Calculated properties

trigonal In₂Al₄Sb₃As₃ [P3m1, trigonal] by DFT (r2SCAN) => formation enthalpy -0.32 eV per atom